DFT results

When the B_Si-Te_Si complex in Si (charge 0, spin 1/2, about Cs symmetry, nucleus: Si with 4 Si at 2.36 Å, 5.8 Å from the atom with the most spin, mean of 2 alike) is calculated with hybrid DFT (HSE06) (remark: the cell is far too small for this state; sensitive to the k-mesh; the isotropic part lacks core polarization), the ²⁹Si HFC Axx (principal value of smallest magnitude) is -20.7 MHz, the intermediate-magnitude principal value of the ²⁹Si hyperfine tensor is -20.8 MHz and the silicon-29 hyperfine interaction along the principal axis of strongest coupling is -21.5 MHz.
We ran hybrid DFT (HSE06) on the C_Si-N_C complex in 3C-SiC (No. 216) (3C polytype, charge 0, spin 1/2, about C3v symmetry, nucleus: Si with 4 C at 1.87 to 1.94 Å, 3.05 Å from the atom with the most spin, mean of 6 alike) (remark: the isotropic part lacks core polarization) and found that its ²⁹Si HFC Axx (principal value of smallest magnitude) is -10.2 MHz, its intermediate-magnitude principal value of the ²⁹Si hyperfine tensor is -10.9 MHz and its silicon-29 hyperfine interaction along the principal axis of strongest coupling is -16.6 MHz.